Compound; Space group; System; Theory; Result
CrRu3; Imm2; neutral Cr-site vacancy, calculated in a cell of 36 atoms; HSE; density of states within about 0.4 eV of the Fermi level 0.739 states/eV per atom
Mg3RhPd2Ga3; P-62m; -; HISS; density of states within about 0.4 eV of the Fermi level 0.313 states/eV per atom
Ca5Bi3O; Fmmm; As-for-Bi substitution (9-fold site), 1 in every 12 substituted; r²SCAN; density of states within about 0.4 eV of the Fermi level 0.215 states/eV per atom
Zr4C3O; Cmmm; -; BEEF-vdW; "density of states within about 0.4 eV of the Fermi level 0.268 states/eV per atom; shear modulus (Hill average) 152.6 GPa; Young's modulus (Hill average) 370.1 GPa; Poisson's ratio (Hill average) 0.212; longitudinal speed of sound in a polycrystal 7.898 km/s; transverse speed of sound in a polycrystal 4.772 km/s"